Compound, Space group, Case, Method, Remark, Result
monoclinic Pb4Se2STe, "Cm, monoclinic", +1% uniaxial strain along [001], PET-MAD-S 1.6 (machine-learned potential), -, minimum optical phonon frequency ω_min at the Γ point (imaginary modes negative) 23.18 cm-1
monoclinic CsRb3Tl2In2Te4, "Pm, monoclinic", -, PBEsol, -, V/N 41 Å3/atom
trigonal Ta4W2Mo3, "P-3m1, trigonal", -, r2SCAN+SOC, -, enthalpy of formation -0.2 eV/atom
triclinic CuHg2AlTeS3, "P1, triclinic", -, PBEsol, -, V/N 23 Å3/atom
tetragonal ordered AlP0.8As0.2, "I-4, tetragonal", at 1 GPa, LDA, -, "theoretical direct gap E_g,dir 1.778 eV"
trigonal NbWSSe3, "P3m1, trigonal", -, r²SCAN, doubtful: it includes the strain energy of another functional's geometry, enthalpy of formation -0.8 eV/atom
BaLaAl2Ge2, P-3m1, -, HSE06, -, theoretical band gap 0.0 eV
cubic monocalcium silicate perovskite, -, +1.5% biaxial strain in the (110) plane, B1WC, -, theoretical band gap 5.4 eV